Hf2ZrPd4Sb4 in I-42m by r²SCAN → average on-site IFC (Hf) 173 N/m, average on-site IFC (Zr) 175 N/m, average on-site IFC (Pd) 151 N/m, average on-site IFC (Sb) 149 N/m